Crystal  Symmetry  Functional  Electrons per atom (filled shells, Fe 3d)  Band centre from the Fermi level (filled shells, Fe 3d) [eV]  Electrons per atom (filled shells, Ni 3d)  Band centre from the Fermi level (filled shells, Ni 3d) [eV]  Electrons per atom (filled shells, Al 3p)  Band centre from the Fermi level (filled shells, Al 3p) [eV]
FeNi12Al3  P4/mmm  DFT-r2SCAN  6.6  -3.66  8.8  -2.17  2.4  -4.37